{"formula": "CaCd(CO3)2", "sg": "#155", "xc": "r2SCAN", "volume [Å³/atom]": 12.1}
{"formula": "EuZnSn", "sg": "#186", "xc": "r2SCAN+rVV10", "shear modulus [GPa]": 40, "Young's modulus [GPa]": 95}
{"formula": "MnMo2O4", "sg": "#63", "xc": "r2SCAN+U", "density [g/cm³]": 6.48, "energy above competing phases [meV/atom]": 72}
{"formula": "Mg5Zr", "sg": "#189", "xc": "r2SCAN", "energy of formation [eV/atom]": 0.13}
{"formula": "Rb3NiO3", "sg": "P42nm", "xc": "r2SCAN", "density [g/cm³]": 3.69, "energy above competing phases [meV/atom]": 90, "cohesive energy [eV/atom]": 3.41}
{"formula": "LiInO2 (lithium indium oxide)", "sg": "#166", "xc": "r2SCAN", "shear modulus [GPa]": 50, "Young's modulus [GPa]": 130}
{"formula": "LaGa2", "sg": "#191", "xc": "r2SCAN", "net moment [μB/atom]": 0.00}
{"formula": "Mn2VBr6", "sg": "P2/m", "case": "transition: Curie", "xc": "r2SCAN+rVV10 fit to orders, Monte Carlo", "Curie temperature by the fit to orders [K]": 35}